DFT results

Formula & System & Functional & Remark & Result \\
\hline
amorphous In-Ga-Zn oxide (In:Ga:Zn = 2:3:1) & O atom (bonded to 2 In and 2 Ga; 2.89 Å from the defect) at interstitial H (charge +1; as a hydroxyl; nearest metals Ga at 2.4 Å, Ga at 2.5 Å, In at 2.7 Å, Ga at 2.9 Å and Ga at 3.0 Å) & HSE06 on r2SCAN geometries & such values missed their lab check; a learned potential made the glass & quadrupole coupling C_Q of ¹⁷O 3.22 MHz \\
amorphous mixed oxide of indium, gallium and zinc in the atomic proportions 4:2:3 & O atom (bonded to 1 In, 1 Ga and 1 Zn; 3.16 Å from the defect) at an O vacancy (charge 0; the missing O was bonded to 2 In and 2 Zn; nearest metals Zn at 1.8 Å, In at 1.9 Å, Zn at 2.1 Å, In at 2.4 Å and Ga at 3.4 Å) & LAK on r2SCAN geometries & such values missed their lab check; a learned potential made the glass; the sign means little, as η is near 1 & quadrupole coupling C_Q of ¹⁷O 4.50 MHz \\
gas-phase dissociation Te(OH)(OtBu)⁻ → Te(OH)⁻ + OtBu & - & ωB97M-V//ωB97X-D3(BJ) & not checked against measurements & dissociation energy at 0 K 1.70 eV \\
Pca2_1 Hf₀.₅Zr₀.₅O₂(111) ferroelectric capacitor with Pt(111) electrodes under short-circuit boundary conditions & 6 cation planes thick, ordered alloy, fcc Pt strained to fit the film, abrupt single-domain model, polarization counted from cubic fluorite, with Al in place of all the outermost cations and 1/2 O removed for each outermost cation at its top interface, at the top electrode & PBEsol on r2SCAN+rVV10 geometries & the same calculation in r2SCAN+rVV10 missed its lab check; an electrode reconstructed; includes any change in the interface's bonding & change in the electron barrier on polarization switching (pointing away from the electrode minus toward it) -0.46 eV \\
free-standing (101) slab of polar orthorhombic (Pca21) ZrO₂ with 8 cation layers & bulk P along [001], H₂O surface density of 4 per 37 Å² on each of the two faces & r2SCAN+rVV10 & not checked against measurements; the bare film is only metastable; it may have no barrier to the lower form; some molecules are loosely bound and turn easily; sensitive to the arrangement of H; only metastable & change in ionisation energy from the bare film (from the bulk band edge, mean of both faces) -0.72 eV \\
m-HfO₂(001), bare and reconstructed, then with O replaced by 2 F at 0.9 per nm² & recoil ejection of HfF from the surface, Hf at z_top − 1.20 Å (z_top = highest atom), HfF kicked as one unit along the outward normal with its shared ligands, bonded to the surface via 5 Hf-O and 1 F-Hf, A = 1.06 nm², T = 0 K, 18.98 eV recoil, single trajectory, fragment = kicked atoms + ligands that went with them − any that came off & r2SCAN molecular dynamics & - & rise of the departing fragment (at 120.42 fs) 3.52 Å; rise of the departing fragment (at 151.15 fs) 4.03 Å; rise of the departing fragment (at 185.5 fs) 4.53 Å; rise of the departing fragment (at 226.62 fs) 5.00 Å; rise of the departing fragment (at 271.46 fs) 5.53 Å \\
H/Ge(111) at a coverage of one H on every top-layer Ge atom & etch step (*Ge)SiH2(OH) + H2O(g) → *GeH + SiH2(OH)2(g) (H2O breaking the last Si-Ge back bond), cell area 1.25 nm² & RPBE//r2SCAN+rVV10 & r2SCAN+rVV10 missed its lab check on barriers & activation barrier (from the adsorbed state) 1.22 eV; transition-state energy (relative to the separated reactants) 1.06 eV; reverse barrier (from the adsorbed products) 1.68 eV \\
near-interface N vacancy complexed with 2 F atoms for Si₃N₄ on the polar faces of GaN & depth 1.4 Å in the GaN, Ga-polar (0001) face against Si₃N₄, interface 1 & TASK & one site in one model; shallow levels aren't counted; the defect moves or rebonds away from this site; a charge that is stable in HSE06 wasn't tried in r2SCAN & stable charge with the Fermi level at the VBM of GaN 1 e; stable charge with the Fermi level at the CBM of GaN -1 e \\